Simulation summary

With r2SCAN's bands fitted to HSE06's (with spin-orbit coupling), we obtain for BaYCuTe3 (Cmcm) a band gap of the bands used, in HSE06 with spin-orbit coupling of 0.90 eV.
Calculations on ZnAlBS4 (I-4) with r2SCAN's bands fitted to HSE06's (with spin-orbit coupling) yield a band gap of the bands used, in HSE06 with spin-orbit coupling of 4.10 eV.
With r2SCAN's bands fitted to HSE06's (with spin-orbit coupling), we obtain for CaMg5O6 (C2/m, monoclinic) (temperature: 900, bands: hse06, carriers: electrons, doping: 19) a band gap of the bands used, in HSE06 with spin-orbit coupling of 6.15 eV.
With r2SCAN's bands fitted to HSE06's (with spin-orbit coupling), we obtain for BaV2O6 (Pbcn, orthorhombic) a band gap of the bands used, in HSE06 with spin-orbit coupling of 3.47 eV.
Calculations on Ag2HgSnTeS3 (P1, triclinic) (temperature: 600, bands: hse06, carriers: holes, doping: 19) with r2SCAN's bands fitted to HSE06's (with spin-orbit coupling) yield a band gap of the bands used, in HSE06 with spin-orbit coupling of 0.89 eV.
With r2SCAN's bands fitted to HSE06's (with spin-orbit coupling), we obtain for Sr4BiNTe (I4mm, tetragonal) a band gap of the bands used, in HSE06 with spin-orbit coupling of 0.94 eV.
Calculations on CuGaSiSe4 (I-4) with r2SCAN's bands fitted to HSE06's (with spin-orbit coupling) yield a band gap of the bands used, in HSE06 with spin-orbit coupling of 2.54 eV.
With r2SCAN's bands fitted to HSE06's (with spin-orbit coupling), we obtain for BaTe3O7 (P2_1/c, monoclinic) a band gap of the bands used, in HSE06 with spin-orbit coupling of 4.39 eV.
With r2SCAN's bands fitted to HSE06's (with spin-orbit coupling), we obtain for hawleyite (CdS) a band gap of the bands used, in HSE06 with spin-orbit coupling of 2.12 eV.
With r2SCAN's bands fitted to HSE06's (with spin-orbit coupling), we obtain for CuGa2AsTe2 (I-4m2, tetragonal) (temperature: 300, bands: hse06, carriers: holes, doping: 19) a band gap of the bands used, in HSE06 with spin-orbit coupling of 0.77 eV.
With r2SCAN's bands fitted to HSE06's (with spin-orbit coupling), we obtain for antiperovskite Ca3BiN (temperature: 600, bands: hse06, carriers: electrons, doping: 19) a band gap of the bands used, in HSE06 with spin-orbit coupling of 0.63 eV.
With r2SCAN's bands fitted to HSE06's (with spin-orbit coupling), we obtain for Na5AgI4 (I4/mmm, tetragonal) a band gap of the bands used, in HSE06 with spin-orbit coupling of 1.43 eV.
Calculations on Na3Sb (P6_3/mmc, hexagonal) with r2SCAN's bands fitted to HSE06's (with spin-orbit coupling) yield a band gap of the bands used, in HSE06 with spin-orbit coupling of 1.10 eV.
Calculations on tetragonal TlInSe2 with r2SCAN's bands fitted to HSE06's (with spin-orbit coupling) yield a band gap of the bands used, in HSE06 with spin-orbit coupling of 0.89 eV.
Calculations on baddeleyite (ZrO2) with r2SCAN's bands fitted to HSE06's (with spin-orbit coupling) yield a band gap of the bands used, in HSE06 with spin-orbit coupling of 5.21 eV.
Calculations on chalcopyrite ZnSnP2 with r2SCAN's bands fitted to HSE06's (with spin-orbit coupling) yield a band gap of the bands used, in HSE06 with spin-orbit coupling of 1.88 eV.